Calculated properties

Formula & Symmetry & Case & Theory & Result \\
\hline
BaSbI & P21/m & - & r²SCAN+rVV10 & magnetic moment 0.00 μB/atom \\
lanthanum osmium boride LaOs$_{2}$B$_{2}$ & Fddd, No. 70 & (101) face & r2SCAN meta-GGA & work function Φ 3.76 eV \\
silver cadmium oxide AgCd$_{4}$O$_{4}$ & I4/m, No. 87 & - & DFT (PBEsol) & heat of formation -0.75 eV atom⁻¹ \\
CuNi$_{2}$Co$_{4}$FeB$_{4}$ & Pm, No. 6 & double counting: fixed, bands: r2scan, kelvin: 600 & r²SCAN+DMFT at 600 K with a fixed double counting & resistivity change with the assumed scattering rate scaled by 0.1 25 %; electronic thermal conductivity κ$_{e}$ in the paramagnetic state at 600 K from DMFT 15.7 W m-1 K-1 \\